Simulation summary

With r2SCAN+SOC, we obtain for p-type conduction in monoclinic LaTiTaO6 (#5) a 300 K Seebeck coefficient when doped to 1e+18 carriers per cubic centimeter of 693 μV/K, a 300 K Seebeck coefficient when doped to 1e+19 carriers per cubic centimeter of 495 μV/K, a 300 K Seebeck coefficient when doped to 1e+20 carriers per cubic centimeter of 302 μV/K and a 300 K Seebeck coefficient when doped to 1e+21 carriers per cubic centimeter of 133 μV/K.

Calculations on p-type conduction in monoclinic HgBeTe2 (#8) with HSE06+SOC yield a 300 K Seebeck coefficient when doped to 1e+18 carriers per cubic centimeter of 348 μV/K, a 300 K Seebeck coefficient when doped to 1e+19 carriers per cubic centimeter of 170 μV/K, a 300 K Seebeck coefficient when doped to 1e+20 carriers per cubic centimeter of 66 μV/K and a 300 K Seebeck coefficient when doped to 1e+21 carriers per cubic centimeter of 29 μV/K.

Calculations on electrons in the conduction band of orthorhombic CdBeTe2 (#31) with r2SCAN+SOC yield a 300 K Seebeck coefficient when doped to 1e+18 carriers per cubic centimeter of -410 μV/K, a 300 K Seebeck coefficient when doped to 1e+19 carriers per cubic centimeter of -219 μV/K, a 300 K Seebeck coefficient when doped to 1e+20 carriers per cubic centimeter of -77 μV/K and a 300 K Seebeck coefficient when doped to 1e+21 carriers per cubic centimeter of -41 μV/K.

Calculations on electrons in the conduction band of tetragonal SrHCl (#129) with HSE06+SOC yield a 300 K Seebeck coefficient when doped to 1e+18 carriers per cubic centimeter of -416 μV/K, a 300 K Seebeck coefficient when doped to 1e+19 carriers per cubic centimeter of -224 μV/K and a 300 K Seebeck coefficient when doped to 1e+20 carriers per cubic centimeter of -74 μV/K.

With r2SCAN+SOC, we obtain for p-type conduction in γ-Ca2SiO4 a 300 K Seebeck coefficient when doped to 1e+18 carriers per cubic centimeter of 716 μV/K, a 300 K Seebeck coefficient when doped to 1e+19 carriers per cubic centimeter of 518 μV/K, a 300 K Seebeck coefficient when doped to 1e+20 carriers per cubic centimeter of 320 μV/K and a 300 K Seebeck coefficient when doped to 1e+21 carriers per cubic centimeter of 128 μV/K.

With HSE06+SOC, we obtain for electrons in the conduction band of monoclinic CsAg3S2 (#12) a 300 K Seebeck coefficient when doped to 1e+18 carriers per cubic centimeter of -333 μV/K, a 300 K Seebeck coefficient when doped to 1e+19 carriers per cubic centimeter of -151 μV/K and a 300 K Seebeck coefficient when doped to 1e+20 carriers per cubic centimeter of -44 μV/K.

With r2SCAN+SOC, we obtain for p-type conduction in rhombohedral SrHfO3 (#167) a 300 K Seebeck coefficient when doped to 1e+18 carriers per cubic centimeter of 740 μV/K, a 300 K Seebeck coefficient when doped to 1e+19 carriers per cubic centimeter of 542 μV/K, a 300 K Seebeck coefficient when doped to 1e+20 carriers per cubic centimeter of 354 μV/K and a 300 K Seebeck coefficient when doped to 1e+21 carriers per cubic centimeter of 186 μV/K.

Calculations on electrons in the conduction band of monoclinic ZnMo2O7 (#4) with HSE06+SOC yield a 300 K Seebeck coefficient when doped to 1e+18 carriers per cubic centimeter of -726 μV/K, a 300 K Seebeck coefficient when doped to 1e+19 carriers per cubic centimeter of -528 μV/K, a 300 K Seebeck coefficient when doped to 1e+20 carriers per cubic centimeter of -331 μV/K and a 300 K Seebeck coefficient when doped to 1e+21 carriers per cubic centimeter of -144 μV/K.

Calculations on p-type conduction in monoclinic K(HF)(H2PO4) (#14) with r2SCAN+SOC (remark: The holes are so heavy that they may hop rather than move in bands, which the calculation assumes) yield a 300 K Seebeck coefficient when doped to 1e+18 carriers per cubic centimeter of 729 μV/K, a 300 K Seebeck coefficient when doped to 1e+19 carriers per cubic centimeter of 531 μV/K, a 300 K Seebeck coefficient when doped to 1e+20 carriers per cubic centimeter of 333 μV/K and a 300 K Seebeck coefficient when doped to 1e+21 carriers per cubic centimeter of 139 μV/K.

With HSE06+SOC, we obtain for p-type conduction in α-SnS a 300 K Seebeck coefficient when doped to 1e+18 carriers per cubic centimeter of 401 μV/K, a 300 K Seebeck coefficient when doped to 1e+19 carriers per cubic centimeter of 211 μV/K, a 300 K Seebeck coefficient when doped to 1e+20 carriers per cubic centimeter of 73 μV/K and a 300 K Seebeck coefficient when doped to 1e+21 carriers per cubic centimeter of 17 μV/K.

With HSE06+SOC, we obtain for p-type conduction in monoclinic Pd2GeO6 (#12) a 300 K Seebeck coefficient when doped to 1e+18 carriers per cubic centimeter of 700 μV/K, a 300 K Seebeck coefficient when doped to 1e+19 carriers per cubic centimeter of 502 μV/K, a 300 K Seebeck coefficient when doped to 1e+20 carriers per cubic centimeter of 308 μV/K and a 300 K Seebeck coefficient when doped to 1e+21 carriers per cubic centimeter of 142 μV/K.

With r2SCAN+SOC, we obtain for holes in LaVO4 (P21/c) a 300 K Seebeck coefficient when doped to 1e+18 carriers per cubic centimeter of 668 μV/K, a 300 K Seebeck coefficient when doped to 1e+19 carriers per cubic centimeter of 470 μV/K, a 300 K Seebeck coefficient when doped to 1e+20 carriers per cubic centimeter of 277 μV/K and a 300 K Seebeck coefficient when doped to 1e+21 carriers per cubic centimeter of 112 μV/K.

With HSE06+SOC, we obtain for electrons in IrPTe (Pbca) a 300 K Seebeck coefficient when doped to 1e+18 carriers per cubic centimeter of -476 μV/K, a 300 K Seebeck coefficient when doped to 1e+19 carriers per cubic centimeter of -281 μV/K, a 300 K Seebeck coefficient when doped to 1e+20 carriers per cubic centimeter of -112 μV/K and a 300 K Seebeck coefficient when doped to 1e+21 carriers per cubic centimeter of -35 μV/K.

With HSE06+SOC, we obtain for p-type conduction in monoclinic GeSeS (#14) a 300 K Seebeck coefficient when doped to 1e+18 carriers per cubic centimeter of 490 μV/K, a 300 K Seebeck coefficient when doped to 1e+19 carriers per cubic centimeter of 300 μV/K, a 300 K Seebeck coefficient when doped to 1e+20 carriers per cubic centimeter of 168 μV/K and a 300 K Seebeck coefficient when doped to 1e+21 carriers per cubic centimeter of 114 μV/K.

Calculations on electrons in CaPdBN (P4/nmm) with r2SCAN+SOC (remark: The undoped crystal's own electrons and holes change the coefficient by 10 μV/K or more up to 10²⁰ per cm³ at 300 K, up to 10²¹ at 600 K and up to 10²¹ at 900 K, and the second set's often at heavier doping and lower temperature too. Those values hang on the overlap, and on giving electrons and holes the same relaxation time. r2SCAN can close a real gap. HSE06 gives these bands no gap) yield a 300 K Seebeck coefficient when doped to 1e+18 carriers per cubic centimeter of -3 μV/K, a 300 K Seebeck coefficient when doped to 1e+19 carriers per cubic centimeter of -4 μV/K, a 300 K Seebeck coefficient when doped to 1e+20 carriers per cubic centimeter of -11 μV/K and a 300 K Seebeck coefficient when doped to 1e+21 carriers per cubic centimeter of -42 μV/K.

Calculations on p-type conduction in monoclinic NaYMgWO6 (#4) with HSE06+SOC (remark: The holes are so heavy that they may hop rather than move in bands, which the calculation assumes) yield a 300 K Seebeck coefficient when doped to 1e+18 carriers per cubic centimeter of 726 μV/K, a 300 K Seebeck coefficient when doped to 1e+19 carriers per cubic centimeter of 528 μV/K, a 300 K Seebeck coefficient when doped to 1e+20 carriers per cubic centimeter of 332 μV/K and a 300 K Seebeck coefficient when doped to 1e+21 carriers per cubic centimeter of 150 μV/K.

With r2SCAN+SOC, we obtain for electrons in the conduction band of orthorhombic Cs2Al2Si3O10 (#43) a 300 K Seebeck coefficient when doped to 1e+18 carriers per cubic centimeter of -392 μV/K, a 300 K Seebeck coefficient when doped to 1e+19 carriers per cubic centimeter of -203 μV/K and a 300 K Seebeck coefficient when doped to 1e+20 carriers per cubic centimeter of -63 μV/K.

With r2SCAN+SOC, we obtain for p-type conduction in monoclinic NaEr(PO4)F (#12) (remark: The holes are so heavy that they may hop rather than move in bands, which the calculation assumes) a 300 K Seebeck coefficient when doped to 1e+18 carriers per cubic centimeter of 789 μV/K, a 300 K Seebeck coefficient when doped to 1e+19 carriers per cubic centimeter of 590 μV/K, a 300 K Seebeck coefficient when doped to 1e+20 carriers per cubic centimeter of 393 μV/K and a 300 K Seebeck coefficient when doped to 1e+21 carriers per cubic centimeter of 202 μV/K.

Calculations on electrons in the conduction band of monoclinic BaAgNbS4 (#11) with HSE06+SOC yield a 300 K Seebeck coefficient when doped to 1e+18 carriers per cubic centimeter of -719 μV/K, a 300 K Seebeck coefficient when doped to 1e+19 carriers per cubic centimeter of -520 μV/K, a 300 K Seebeck coefficient when doped to 1e+20 carriers per cubic centimeter of -325 μV/K and a 300 K Seebeck coefficient when doped to 1e+21 carriers per cubic centimeter of -146 μV/K.

Calculations on electrons in the conduction band of orthorhombic AgInSe2 with HSE06+SOC yield a 300 K Seebeck coefficient when doped to 1e+18 carriers per cubic centimeter of -210 μV/K and a 300 K Seebeck coefficient when doped to 1e+19 carriers per cubic centimeter of -69 μV/K.

Calculations on p-type conduction in hexagonal LaPdSb (#194) with HSE06+SOC yield a 300 K Seebeck coefficient when doped to 1e+18 carriers per cubic centimeter of -23 μV/K, a 300 K Seebeck coefficient when doped to 1e+19 carriers per cubic centimeter of -22 μV/K and a 300 K Seebeck coefficient when doped to 1e+20 carriers per cubic centimeter of -5 μV/K.

Calculations on p-type conduction in orthorhombic Zn2InTaN4 (#31) with r2SCAN+SOC yield a 300 K Seebeck coefficient when doped to 1e+18 carriers per cubic centimeter of 540 μV/K, a 300 K Seebeck coefficient when doped to 1e+19 carriers per cubic centimeter of 344 μV/K, a 300 K Seebeck coefficient when doped to 1e+20 carriers per cubic centimeter of 167 μV/K and a 300 K Seebeck coefficient when doped to 1e+21 carriers per cubic centimeter of 84 μV/K.

With r2SCAN+SOC, we obtain for electrons in Mg3N2 (R-3c) a 300 K Seebeck coefficient when doped to 1e+18 carriers per cubic centimeter of -294 μV/K, a 300 K Seebeck coefficient when doped to 1e+19 carriers per cubic centimeter of -121 μV/K and a 300 K Seebeck coefficient when doped to 1e+20 carriers per cubic centimeter of -32 μV/K.

With r2SCAN+SOC, we obtain for electrons in the conduction band of monoclinic Zr2O(AsO4)2 (#12) a 300 K Seebeck coefficient when doped to 1e+18 carriers per cubic centimeter of -755 μV/K, a 300 K Seebeck coefficient when doped to 1e+19 carriers per cubic centimeter of -557 μV/K, a 300 K Seebeck coefficient when doped to 1e+20 carriers per cubic centimeter of -360 μV/K and a 300 K Seebeck coefficient when doped to 1e+21 carriers per cubic centimeter of -171 μV/K.